Y$_{4}$AuCu$_{2}$Zn (10-10) surface (R-3m), 4.3 Å thick layer | PBEsol | surface energy σ 1.27 J/m²
Zr$_{3}$Fe$_{2}$Ir (1 1 0) surface (P4/mmm), 6.8 Å thick layer | HSE06 (remark: doubtful: it includes the strain energy of another functional's geometry) | surface energy σ 1.55 J/m²
LaIr$_{2}$GeSi (I4mm), neutral Va$_{\mathrm{Ir}}$, pure-element reservoirs, 25-atom supercell | HSE06 (remark: doubtful: it includes the strain energy of another functional's geometry) | E$_{form}$ 2.21 eV
2H AlCu3 martensite, substitutional bismuth impurity at the aluminum site, 1/8 substitution | HSE06 | DOS within ~0.4 eV of E$_{F}$ 0.252 states/eV per atom
Ti$_{4}$CuAl$_{3}$ (11-20) surface (R3m), 5.7 Å thick layer | HSE06 | calculated band-gap energy 0.00 eV
YFeAl4 (Pmma) | PBEsol | E$_{form}$ -0.47 eV atom⁻¹
CsCuF$_{3}$ (1 0 0) surface (I4/mcm), 12.9 Å thick layer | r2SCAN | WF 5.70 eV
ScHf$_{2}$N$_{3}$ (P-3m1) | r2SCAN | volume per atom 11.5 Å³ per atom
YSeF (Pnma), neutral Y vacancy, 24-atom cell | PBEsol (remark: doubtful: the cell, or its vacuum, may be too small for this result) | average outward displacement of the defect's nearest neighbors 0.108 Å | displacement d$_{max}$ of the most displaced host atom 0.979 Å
YZr$_{2}$Ni$_{9}$ (R-3m) | r2SCAN | unit cell dimension a 4.847 Å | lattice parameter c 23.67 Å | mass density 8.271 g cm⁻³ | average nearest-neighbour interatomic distance 2.495 Å | avg. distance from Zr to its 16 NNs 2.902 Å
Y$_{2}$PdCuAl$_{4}$ (Amm2), Ni$_{\mathrm{Cu}}$, 1 of 4 replaced | LDA | DOS within ~0.4 eV of E$_{F}$ 0.380 states/eV per atom
RuPtP (1 1 0) surface (F-43m), 15.7 Å thick layer | LDA (remark: doubtful: it includes the strain energy of another functional's geometry) | surface energy σ 2.17 J/m²
Mn3Co2Pt3Ni4 (P4mm) | HSE06 | E$_{form}$ -0.38 eV atom⁻¹
ordered CdS$_{0.5}$Te$_{0.5}$ (P3m1), N$_{\mathrm{S}}$ (site 2 of 3), 1 of 9 replaced | PET-MAD-S 1.6 (machine-learned potential) | energy of substitution 3.49 eV
W2MoAl (Ama2), Fe substituting for Mo, 1 in 8 | r²SCAN+rVV10 | DOS within ~0.4 eV of E$_{F}$ 0.451 states/eV per atom
Ru4Pt (P63/mmc), Au substituting for Pt, 25% Au | vdW-DF | DOS within ~0.4 eV of E$_{F}$ 0.962 states/eV per atom